DFT results

B1 MgO, Tc substituting for Mg (TcMg), charge 0, spin 1/2, about D4h symmetry
functional: DD-PBE0 on HSE06 geometries
combined contribution of all magnesium atoms to the net spin magnetisation: 0.01 electrons
combined contribution of all oxygen atoms to the net spin magnetisation: 0.15 electrons
combined contribution of all technetium atoms to the net spin magnetisation: 0.84 electrons